[r2SCAN] C-doped bcc Mo Σ75 (3 -4 0)/(2 -11 10) 52.2° asymmetric GB, lowest arrangement found, 1.34 solute atoms per nm²: smallest distance between an carbon atom and any molybdenum atom = 2.12 Å, average Bader charge of the C solute atoms = -1.50 e, mean Voronoi cell volume of solute C = 10.9 Å3